| Formula | Case | Theory | Remark | ΔQ relative to Cu self-diffusion (ΔEm − Eb, vacancy mechanism, Eb > 0 for attraction) [eV] |
|---|---|---|---|---|
| V substituted at the Cu position in non-crystalline Cu₅₀Ta₅₀ | mean value over the sites sampled | RPBE on r²SCAN geometries | the same calculation in r2SCAN missed its lab check; a learned potential made the glass; only 1 site gave a value; sites were chosen for an easy hop of the host's atom | 0.09 |
| P substituted at the Cu position in non-crystalline Cu₅₀Ta₅₀ | mean value over the sites sampled | PBEsol on r²SCAN geometries | the same calculation in r2SCAN missed its lab check; a learned potential made the glass; only 1 site gave a value; sites were chosen for an easy hop of the host's atom | 0.39 |